| Formula | Space group | System | Theory | Conduction-band effective mass [m_0] |
|---|---|---|---|---|
| Bi2Te2S | - | atomically thin sheet | PBE+D4 | 0.10 |
| GeHf2O6 | C222 | - | DFT-r2SCAN | 0.61 |
| Sr2HfPbO6 | P4/mmm | - | DFT-PBEsol | 0.22 |
| Pb2SnTiO6 | Pmm2 | - | DFT-r2SCAN | 0.65 |